r²SCAN gives Ru2Nb3O10 (space group P42/mnm) a mean atomic volume of 11.3 Å3/atom.